Simulation summary

When a HfZn(3 1 0) slab (Pm$\bar{3}$m) is calculated with r²SCAN, the surface formation energy is 2.14 J/m^2. We ran r²SCAN+rVV10 on a face-centered cubic sodium(1 0 0) slab and found that its surface formation energy is 0.26 J/m^2. In experiments on Na (Im-3m), the mean surface energy is 0.28 J/m². When an arsenic(V) oxide(0 1 1) slab (Pnma) is calculated with r²SCAN+rVV10, the surface formation energy is 0.90 J/m^2. When a LiAg$_{2}$SbS$_{4}$(0 1 0) slab (Pmn2$_{1}$) is calculated with r²SCAN+rVV10, the surface formation energy is 0.32 J/m^2. We ran r²SCAN on a Tl$_{2}$ZnO$_{2}$(2 1 1) slab (Ibam) (remark: perhaps lowered by a distortion) and found that its surface formation energy is 0.18 J/m^2. We ran r²SCAN+rVV10 on a RbScTe$_{2}$(10$\bar{1}$1) slab (P6$_{3}$/mmc) and found that its surface formation energy is 0.49 J/m^2. We ran r²SCAN on the (111) surface of NiP (Pbca) (no spin) and found that its surface formation energy is 1.29 J/m^2. When a molybdenum monocarbide(0 0 1) slab (I4$_{1}$md) is calculated with r²SCAN, the surface formation energy is 2.97 J/m^2. We ran r²SCAN on the (112) surface of Ba2HfZrN4 (I-4) (remark: may be polar) and found that its surface formation energy is 1.38 J/m^2. When a Sr$_{7}$Sn$_{23}$Sb$_{2}$O$_{32}$(1 0 0) slab (P1) is calculated with r²SCAN (remark: may be polar), the surface formation energy is 0.59 J/m^2. We ran r²SCAN on the (10-10) surface of CoMnTe2 (P-3m1) and found that its surface formation energy is 0.52 J/m^2. When an Ag$_{15}$Cd$_{8}$ZnGe$_{7}$BSe$_{32}$(0 1 1) slab (P1) is calculated with r²SCAN (remark: may be polar), the surface formation energy is 0.32 J/m^2. We ran r²SCAN on a PbSb2O6-type strontium metaantimonate(0001) slab and found that its surface formation energy is 0.92 J/m^2. When a γ-cuprous bromide(2 1 1) slab is calculated with r²SCAN+rVV10, the surface formation energy is 0.25 J/m^2. When a Pt$_{5}$Cu(0 0 1) slab (I4/mmm) is calculated with GGA-PBEsol, the surface formation energy is 2.18 J/m^2. We ran r²SCAN on a Cu$_{2}$Cd$_{3}$Ge$_{2}$S$_{8}$(0 0 1) slab (P$\bar{4}$) and found that its surface formation energy is 0.55 J/m^2.